optB88-vdW//rev-vdW-DF2 gives the reaction CH3COH* → CH2COH* + H* on Rh(111) (remark: the same calculation in rev-vdW-DF2 missed its lab check) a reaction barrier measured from the adsorbed reactant of 0.61 eV.

transition-state theory on RPBE with r2SCAN+rVV10's prefactor predicts that an individual copper atom adsorbed on Ru(0001) with 1/4 ML of copper embedded in the first atomic layer (remark: not checked against measurements; the added element's arrangement is assumed) has a hop frequency per pathway in the easiest direction at 25 °C of 3e+08 s⁻¹, a hop frequency per pathway in the easiest direction at 100 °C of 1.8e+09 s⁻¹, a hop frequency per pathway in the easiest direction at 250 °C of 1.3e+10 s⁻¹ and a hop frequency per pathway in the easiest direction at 400 °C of 4e+10 s⁻¹.

HSE06//r2SCAN+rVV10 predicts that the removal of one surface atom as InCl3(g) on Cl-covered InP(110) at a coverage of 8.2 Cl atoms/nm², starting from the clean surface (in-plane supercell area: 1.47 nm2) (remark: not checked against measurements; a rebuilt layer, which a real surface needn't reach; an upper bound) has a minimum removal energy over the sites sampled, any ligands coming from the surface of 1.70 eV.

HSE06 on r2SCAN+rVV10 geometries predicts that wz-AlN with a cation-site Sc concentration of 45.8% (no applied stress, one quasirandom Al26Sc22N48 supercell, single-domain homogeneous reversal by way of the h-BN-type structure) (remark: not checked against measurements) has a switching barrier Eb of 27.3 meV per formula unit.

r²SCAN gives F interstitial defect in a low-density amorphous InGaZnO4 network (5.53 g cm⁻³) (site where it relaxes to a fluoride ion in charge state -1, d(F–Zn) = 1.97, 2.38 Å, d(F–In) = 2.29 Å, EF = E_CBM, μ_F = ½E(F2)) (remark: a learned potential made the glass; not checked against measurements; one site in one model) a defect formation energy E^f[X^q] for q = -1 of -3.15 eV.

HSE06 ΔSCF on r2SCAN+rVV10 geometries predicts that a C atom (bonded to 3 H and Al; one of 5 alike) of intact adsorbed Al2Me6 on (101) surface of α-cristobalite SiO2 with a single-silanol density of 4.9 nm⁻² (adsorbate coverage of 0.61 per nm²) (remark: its lab check passed, but had no case like this; partly dissociated, with a bond stretched by over 18%) has a binding energy Eb of the carbon 1s level with respect to the vacuum level of the surface without adsorbates (calibrated to one measured line) of 288.73 eV.

harmonic transition-state theory on optB88-vdW//rev-vdW-DF2 predicts that the elementary step C2H2* + * → CHC* + H* on Al3Ta(110) with Al termination (remark: the same calculation in rev-vdW-DF2 missed its lab check on barriers) has a 200 °C forward rate constant, log10(k/s⁻¹) of 1.2, a 300 °C forward rate constant, log10(k/s⁻¹) of 3.4, a 400 °C forward rate constant, log10(k/s⁻¹) of 4.9, a common logarithm of the rate constant of the back reaction in s⁻¹ per site, at 300 °C and unit coverages of 7.2 and a log10 γ at 300 °C, γ = reaction probability per gas-surface collision of 0.0.

LAK on r2SCAN geometries predicts that an In atom (neighbours O at 2.13, 2.13, 2.16, 2.17 and 2.21 Å; nearest metal Zn at 2.95 Å; 6.56 Å from the defect) at an O vacancy holding one H (charge 0; as H on metal; the missing O was bonded to 1 In and 2 Zn; nearest metals Zn at 1.8 Å, Zn at 2.2 Å, Zn at 2.8 Å, In at 3.0 Å and Zn at 3.3 Å) in amorphous oxide with a metal composition of In:Ga:Zn = 1:1:2 (remark: a learned potential made the glass; it may ionize in a larger cell; this form is never the stable one in HSE06) has a s-orbital spin population in the atom's PAW sphere of 0.004 electrons, a spin-up minus spin-down p occupancy of the atom's PAW sphere of 0.000 electrons and a spin-up minus spin-down d occupation in the atom's PAW sphere of 0.000 electrons.